compound & case & method & remark & result \\
\hline
the aqueous cleavage of the Si-N bond of Si(OH)3-NHSi(OH)3 (a cluster model of silicon nitride) by HF with HCl & 3 further explicit waters, etchant at 1 mol/L, its parts already together, associative path & LC-ωPBE-D3(BJ)/SMD//B3LYP-D4 & this method missed its lab check; the change with temperature is unreliable; ωB97M-V's Si-N barriers are far below those from measured etch rates & log10 of the pseudo-first-order Eyring rate constant per bond in s⁻¹ at 80 °C and 1 mol/L preassociated etchant 8.5 \\
amorphous In-Ga-Zn oxide (In:Ga:Zn = 3:1:1) & O atom (bonded to 1 In and 2 Ga; to 2 In and 2 Ga without the defect; 3.23 Å from the defect) at an O vacancy (charge 0; the missing O was bonded to 2 In and 1 Ga; nearest metals In at 1.4 Å, Ga at 1.8 Å, In at 2.9 Å, In at 3.3 Å and Zn at 3.5 Å) & LAK on r²SCAN geometries & such values missed their lab check; a learned potential made the glass; includes a lasting rearrangement of the glass & C_Q(¹⁷O) 4.91 MHz \\
hydroxylated hexagonal La$_{2}$O$_{3}$(0001) at a coverage of 10.0 OH per nm² & band of the bend of OH bonded to Hf and two La (the 3rd highest in wavenumber of 3 such; one mode per cell) at the reacting site after the step O-H* + HfCl4 → O-HfCl3* + HCl, in-plane cell area of 1.2 nm² & rev-vdW-DF2 & not checked against measurements; one of several forms of this termination; the product may have lower forms & I$_{IR}$ per cell (E ⊥ surface) 25 km/mol \\
hydroxylated monoclinic HfO2(-111), with 2.3 terminal OH and 2.3 bridging OH per nm² & surface O atom (bonded to 3 Hf, and to W of the adsorbate; 1.0 Å below the adsorbate-free surface's top heavy atom) beside intact adsorbed W(NtBu)2(NMe2)2, coverage 0.57 per nm² & r²SCAN+rVV10 & at best metastable, as a reacted form is lower & shortest O–Hf bond length 2.28 Å; d$_{max}$(O–Hf) 2.33 Å; d(O–W_ads) 2.18 Å \\